DFT results

When the gas-phase reaction SiH2(CH3)2 → SiHCH3 + CH4 is calculated with rev-vdW-DF2//PBE0-D3(BJ) (remark: not checked against measurements), the heat of reaction, ΔH, at 298 K is 213.7 kJ mol⁻¹.

We ran ωB97M(2)//PBE0-D3(BJ) on the gas-phase reaction SbH3 + H2O → SbH2(OH) + H2 (remark: not checked against measurements) and found that its ΔrH(298 K) is 17.1 kJ mol⁻¹.

When the gas-phase reaction Cu(Me-amd) → CuH + CH3NC(CH3)NCH2 (Me-amd: N,N'-dimethylacetamidinate) is calculated with rev-vdW-DF2//PBE0-D3(BJ) (remark: not checked against measurements), the heat of reaction, ΔH, at 298 K is 137.8 kJ mol⁻¹.

When the gas-phase reaction HfCpCl3 + Si(OOH)(OSiH3)3 → Hf(OOSi(OSiH3)3)Cl3 + CpH (second reactant: a molecular model of a hydroperoxide; surface modeled: silica) is calculated with PBE0-D3(BJ)//ωB97X-D3(BJ) (remark: not checked against measurements; the new group bends back onto the metal, which a surface may not allow), the reaction enthalpy ΔH<sub>r</sub> (298 K) is -6.0 kJ mol⁻¹.

When the gas-phase reaction SiCl3OCH3 → SiCl3O + CH3 is calculated with optB88-vdW//PBE0-D3(BJ) (remark: not checked against measurements), the heat of reaction, ΔH, at 298 K is 392.8 kJ mol⁻¹.

When the vapor-phase oxidative addition (OA) step Rh(CH<sub>2</sub>CHCH<sub>2</sub>)(CO)<sub>2</sub> + NH<sub>3</sub> → RhH(CH<sub>2</sub>CHCH<sub>2</sub>)(NH<sub>2</sub>)(CO)<sub>2</sub> is calculated with r2SCAN-D4//ωB97X-D3(BJ) (remark: the same calculation in ωB97M-V missed its lab check on transition metals' reaction enthalpies; a species has a lower, rearranged form), the reaction enthalpy ΔH<sub>r</sub> (298 K) is 101.0 kJ mol⁻¹.

When the gas-phase ligand exchange RuOF4 + Al(CH3)3 → RuO(CH3)F3 + Al(CH3)2F is calculated with r2SCAN-D4//ωB97X-D3(BJ) (remark: not checked against measurements), the reaction enthalpy ΔH<sub>r</sub> (298 K) is -219.4 kJ mol⁻¹.

When the gas-phase reaction As(NHMe)3 → AsH(NHMe)2 + HN=CH2 is calculated with ωB97M-V//PBE0-D3(BJ) (remark: not checked against measurements), the ΔrH(298 K) is 113.2 kJ mol⁻¹, the Gibbs free energy of reaction at 298 K and 1 bar is 64 kJ mol⁻¹, the Gibbs free energy of reaction at 500 K and 1 bar is 29 kJ mol⁻¹ and the Gibbs free energy of reaction at 700 K and 1 bar is -4 kJ mol⁻¹.

When the gas-phase addition reaction of VOCl<sub>3</sub> with SiH<sub>4</sub> giving V(SiH<sub>3</sub>)(OH)Cl<sub>3</sub> is calculated with CCSD(T)//ωB97X-D3(BJ) (remark: not checked against measurements; a species has a lower, rearranged form), the reaction enthalpy ΔH<sub>r</sub> (298 K) is 95.0 kJ mol⁻¹.

We ran PW6B95-D3(BJ)//ωB97X-D3(BJ) on gas-phase ligand exchange between In(CH<sub>3</sub>)<sub>3</sub> and SiH(CH<sub>3</sub>)<sub>3</sub> to form InH(CH<sub>3</sub>)<sub>2</sub> and Si(CH<sub>3</sub>)<sub>4</sub> (remark: not checked against measurements) and found that its reaction enthalpy ΔH<sub>r</sub> (298 K) is -24.9 kJ mol⁻¹.

When the gas-phase reaction HfF<sub>4</sub> + HCl → HfClF<sub>3</sub> + HF is calculated with r2SCAN-D4//ωB97X-D3(BJ) (remark: the same calculation in ωB97M-V missed its lab check on transition metals' reaction enthalpies), the reaction enthalpy ΔH<sub>r</sub> (298 K) is 24.3 kJ mol⁻¹.

We ran CCSD(T)//ωB97X-D3(BJ) on the gas-phase protolysis Ni(CH2CHCH2)Cp + HCOOH → Ni(CH2CHCH2)(HCOO) + CpH (remark: the same calculation in ωB97M-V missed its lab check on transition metals' reaction enthalpies; a large T1 diagnostic) and found that its reaction enthalpy ΔH<sub>r</sub> (298 K) is 48.0 kJ mol⁻¹.

When the gas-phase reaction Zn(N(CH3)2)(C2H5) → Zn(N(CH3)2) + C2H5 is calculated with PBE0-D3(BJ) (remark: not checked against measurements), the heat of reaction, ΔH, at 298 K is 275.5 kJ mol⁻¹ and the entropy of reaction at 298 K and 1 bar is 171 J/(mol K).

We ran PBE0-D3(BJ)//ωB97X-D3(BJ) on the gas-phase abstraction RhCl(PF3)2 + SiH3 → Rh(PF3)2 + SiH3Cl (remark: the same calculation in ωB97M-V missed its lab check on transition metals' reaction enthalpies) and found that its reaction enthalpy ΔH<sub>r</sub> (298 K) is -93.7 kJ mol⁻¹.

We ran CCSD(T)//ωB97X-D3(BJ) on the gas-phase reaction Zn(C<sub>2</sub>H<sub>5</sub>)<sub>2</sub> + CH<sub>3</sub>OH → Zn(C<sub>2</sub>H<sub>5</sub>)(CH<sub>3</sub>O) + C<sub>2</sub>H<sub>6</sub> and found that its reaction enthalpy ΔH<sub>r</sub> (298 K) is -68.9 kJ mol⁻¹.

When the gas-phase reaction MoOF3 + NH3 → MoOF2(NH2) + HF is calculated with ωB97M(2)//PBE0-D3(BJ) (remark: not checked against measurements), the ΔrH(298 K) is 28.4 kJ mol⁻¹.

When the gas-phase reaction Zn(NEt2)2 → Zn(NHEt)(NEt2) + C2H4 is calculated with PBE0-D3(BJ) (remark: not checked against measurements), the ΔrH(298 K) is 97.0 kJ mol⁻¹ and the entropy of reaction at 298 K and 1 bar is 179 J/(mol K).

When the vapor-phase oxidative addition (OA) step CuCl + SiH<sub>4</sub> → CuH(SiH<sub>3</sub>)Cl is calculated with PW6B95-D3(BJ)//ωB97X-D3(BJ) (remark: the same calculation in ωB97M-V missed its lab check on transition metals' reaction enthalpies; a species has a lower, rearranged form; a species is a high-lying triplet, not what would really form), the reaction enthalpy ΔH<sub>r</sub> (298 K) is 191.3 kJ mol⁻¹.

We ran PBE0-D3(BJ) on the gas-phase reaction CoF2 → CoF + F and found that its heat of reaction, ΔH, at 298 K is 521.8 kJ mol⁻¹ and its entropy of reaction at 298 K and 1 bar is 130 J/(mol K).

When the gas-phase reaction SiH3OCH(CH3)2 → CH3CHCH2 + SiH3OH is calculated with RPBE//PBE0-D3(BJ) (remark: not checked against measurements), the heat of reaction, ΔH, at 298 K is 29.2 kJ mol⁻¹.

When Rh(acac) + SiH<sub>2</sub>Cl<sub>2</sub> → RhH(SiHCl<sub>2</sub>)(acac) (oxidative addition, gas phase) (acac: acetylacetonate) is calculated with PBE0-D3(BJ)//ωB97X-D3(BJ) (remark: the same calculation in ωB97M-V missed its lab check on transition metals' reaction enthalpies; a ground state's spin is unsure; the bond is only partly broken in the product), the reaction enthalpy ΔH<sub>r</sub> (298 K) is -214.9 kJ mol⁻¹.

We ran ωB97M(2)//PBE0-D3(BJ) on the gas-phase reaction Cu(iPr-amd) → Cu + iPr-amd (iPr-amd: N,N'-diisopropylacetamidinate) (remark: not checked against measurements) and found that its heat of reaction, ΔH, at 298 K is 283.5 kJ mol⁻¹.

We ran PBE0-D3(BJ) on the gas-phase reaction HfCpEt3 → HfCpHEt2 + C2H4 (remark: not checked against measurements) and found that its ΔrH(298 K) is 126.3 kJ mol⁻¹ and its entropy of reaction at 298 K and 1 bar is 131 J/(mol K).

We ran r2SCAN-D4//PBE0-D3(BJ) on the gas-phase reaction Zr(OMe)3(OiPr) → Zr(OH)(OMe)3 + propene (remark: not checked against measurements) and found that its ΔrH(298 K) is 73.2 kJ mol⁻¹.

When the protolysis reaction TaF<sub>5</sub>(g) + (CH<sub>3</sub>)<sub>3</sub>CNH<sub>2</sub>(g) → Ta((CH<sub>3</sub>)<sub>3</sub>CNH)F<sub>4</sub>(g) + HF(g) is calculated with ωB97M-V//ωB97X-D3(BJ) (remark: this method missed its lab check on transition metals' reaction enthalpies), the reaction enthalpy ΔH<sub>r</sub> (298 K) is 50.0 kJ mol⁻¹, the Gibbs free energy of reaction at 100 °C and 1 bar is 59.3 kJ mol⁻¹, the Gibbs free energy of reaction at 200 °C and 1 bar is 62.2 kJ mol⁻¹, the Gibbs free energy of reaction at 300 °C and 1 bar is 64.9 kJ mol⁻¹ and the Gibbs free energy of reaction at 400 °C and 1 bar is 67.7 kJ mol⁻¹.

We ran ωB97M-V//PBE0-D3(BJ) on the gas-phase reaction CoCp(cod) + NH3 → Co(NH2)(cod) + CpH (cod: 1,5-cyclooctadiene) (remark: not checked against measurements; unsure, as CCSD(T) disagrees; a ground state's spin is unsure) and found that its ΔrH(298 K) is 161.1 kJ mol⁻¹, its Gibbs free energy of reaction at 298 K and 1 bar is 141 kJ mol⁻¹, its Gibbs free energy of reaction at 500 K and 1 bar is 127 kJ mol⁻¹ and its Gibbs free energy of reaction at 700 K and 1 bar is 114 kJ mol⁻¹.

We ran CCSD(T)//PBE0-D3(BJ) on the gas-phase reaction Ti(NMe2)4 + H2O → Ti(NMe2)3(OH) + HNMe2 (remark: not checked against measurements) and found that its ΔrH(298 K) is -43.9 kJ mol⁻¹.

We ran ωB97M-V//ωB97X-D3(BJ) on the gas-phase protolysis ScBr3 + CH3OH → Sc(CH3O)Br2 + HBr (remark: this method missed its lab check on transition metals' reaction enthalpies) and found that its reaction enthalpy ΔH<sub>r</sub> (298 K) is 5.2 kJ mol⁻¹, its Gibbs free energy of reaction at 100 °C and 1 bar is 4.2 kJ mol⁻¹, its Gibbs free energy of reaction at 200 °C and 1 bar is 4.2 kJ mol⁻¹, its Gibbs free energy of reaction at 300 °C and 1 bar is 4.1 kJ mol⁻¹ and its Gibbs free energy of reaction at 400 °C and 1 bar is 3.9 kJ mol⁻¹.

We ran CCSD(T)//ωB97X-D3(BJ) on the gas-phase reaction between TaI<sub>5</sub> and SiH<sub>3</sub> yielding TaI<sub>4</sub> and SiH<sub>3</sub>I by abstraction (remark: the same calculation in ωB97M-V missed its lab check on transition metals' reaction enthalpies; strong spin-orbit coupling is left out) and found that its reaction enthalpy ΔH<sub>r</sub> (298 K) is -123.0 kJ mol⁻¹.

We ran RPBE//PBE0-D3(BJ) on the gas-phase reaction SiCl3N(C(CH3)(NCH3))(CH3) → SiCl3N(C(CH3)(N))(CH3) + CH3 (remark: not checked against measurements) and found that its heat of reaction, ΔH, at 298 K is 316.4 kJ mol⁻¹.

When the gas-phase reaction Al(C2H5)2Br → Al(C2H5)(CH2)Br + CH3 is calculated with ωB97M-V//PBE0-D3(BJ) (remark: not checked against measurements), the heat of reaction, ΔH, at 298 K is 347.6 kJ mol⁻¹.

We ran ωB97M-V//PBE0-D3(BJ) on the gas-phase reaction LaF3 + NH3 → LaF2(NH2) + HF (remark: not checked against measurements) and found that its ΔrH(298 K) is 140.5 kJ mol⁻¹, its Gibbs free energy of reaction at 298 K and 1 bar is 139 kJ mol⁻¹, its Gibbs free energy of reaction at 500 K and 1 bar is 137 kJ mol⁻¹ and its Gibbs free energy of reaction at 700 K and 1 bar is 135 kJ mol⁻¹.